dissociation of In(OH)⁻ into In⁻ and OH in the gas phase | ωB97M-V//ωB97X-D3(BJ) (remark: not checked against measurements; an atom's spin-orbit lowering may be too small; more diffuse functions might bind the anion more) | dissociation energy at 0 K 3.79 eV
c-Si, pair made of an interstitial C atom and a substitutional S dopant, charge +1, spin 1/2, about Cs symmetry, nucleus: Si with 4 Si at 2.35 Å, 5.43 Å from the atom with the most spin, mean of 2 alike | HSE06 (remark: the isotropic part lacks core polarization) | principal ²⁹Si hyperfine value (smallest in size) -3.99 MHz | principal ²⁹Si hyperfine value (middle in size) -4.35 MHz | principal ²⁹Si hyperfine value (largest in size) -7.66 MHz
coincidence interface of NiAl(110) with Ru(0001), domain matching at 8:15 surface unit cells, 30° twist, Ru carrying strains of -0.2% and -2.2% | RPBE (remark: the same calculation in r2SCAN missed its lab check; an idealized interface) | work of adhesion 3.09 J/m²
gas-phase dissociation B(vinyl)Cl2⁻ → BCl2⁻ + C2H3 | ωB97M-V//ωB97X-D3(BJ) (remark: not checked against measurements) | dissociation energy at 0 K 4.29 eV
β-Ga₂O₃ [#12], Sn replacing Ga, q = +1 defect on the Ga(oct) site, excl. free-carrier scattering, directional avg. | r²SCAN + T-matrix and Boltzmann transport (remark: this method missed its lab check on dopants that give free carriers; the defect's scattering is probably a little low) | threshold defect concentration (lowering the lattice thermal conductivity at 300 K by 10%) 1.8e+20 cm⁻³
bare molybdenum(110) versus amorphous TiO₂, OH coverage 4.1 nm⁻², initial uptake of MoCl5 after the inhibitor butanal (100 Pa; a full layer wherever it stays), precursor partial pressure 10 Pa | transition-state theory on optB88-vdW//r²SCAN+rVV10 (no better than guessing on published processes) (remark: r2SCAN+rVV10 missed its lab check on sticking probabilities; first steps on ideal surfaces, not a film's selectivity; one patch of a glass that a learned potential made; the limits are for a further step that takes 1 s or no time; this approach missed its lab check on selectivity; uptake on Mo(110) is rough; uptake on TiO2 is rough) | lower limit of log10 of the uptake rate on Mo(110) over that on TiO2 (250 °C) -3.0 | lower limit of log10 of the uptake rate on Mo(110) over that on TiO2 (400 °C) -6.2 | lower limit of log10 of the uptake rate on Mo(110) over that on TiO2 (550 °C) -7.7 | upper limit of log10 of the uptake rate on Mo(110) over that on TiO2 (250 °C) 0.0 | upper limit of log10 of the uptake rate on Mo(110) over that on TiO2 (400 °C) -1.8 | upper limit of log10 of the uptake rate on Mo(110) over that on TiO2 (550 °C) -1.6
gas-phase DEA reaction CHClBr₂ + e⁻ → CHBr₂ + Cl⁻ | CCSD(T)//ωB97X-D3(BJ) (remark: not checked against measurements) | thermochemical threshold energy at 0 K -0.37 eV
gas-phase electron-impact dissociative ionization YCl₂ + e⁻ → Cl⁺ + YCl + 2e⁻ | B2GP-PLYP-D3(BJ)//ωB97X-D3(BJ) (remark: not checked against measurements) | thermochemical threshold energy at 0 K 17.83 eV
hexagonal Co [#194], cleavage fracture on a (0001) plane decorated with Cd_Co substitutional defects, Γ_Cd = 4.78 nm⁻² (1 per 4 primitive 2D cells), cell charge q = 0, cleaved between atomic planes spaced by 1.98 Å | r²SCAN on rescaled PBEsol geometries (remark: not checked against measurements) | relaxed work of separation (both faces together) 2.78 J/m²
a-InGaZnO₄ at a low density of 5.24 g/cm³, O atom (bonded to 1 In, 1 Ga and 1 Zn; 3.02 Å from the defect) at an O vacancy holding one H (charge -1; as H on metal; the missing O was bonded to 1 Ga and 2 Zn; nearest metals Zn at 1.6 Å, Ga at 1.7 Å, Zn at 2.1 Å, Zn at 2.8 Å and Zn at 3.7 Å) | HSE06 on r²SCAN geometries (remark: such values missed their lab check; a learned potential made the glass; it may ionize in a larger cell; metals trap two of the electrons, and in HSE06 such forms are almost never as stable as charge +1) | quadrupole coupling C_Q of ¹⁷O 5.52 MHz
the aqueous cleavage of the Ge-O bond of Ge(OH)3-OSiH3 (a cluster model of SiGe's oxide) by OH⁻, 3 further explicit waters, etchant at 1 mol/L, associative path | LC-ωPBE-D3(BJ)/SMD//B3LYP-D4 (remark: this method missed its lab check; the change with temperature is unreliable) | log10 of the Eyring rate per bond in s⁻¹ (80 °C, 1 mol/L of etchant) 6.5
gaseous MoCl4(NEtMe)⁺, singlet, cation of: tetrachloro(ethylmethylamido)molybdenum | B2GP-PLYP-D3(BJ)//ωB97X-D3(BJ) (remark: the ion is at best metastable) | electronic energy of the triplet relative to the singlet 0.89 eV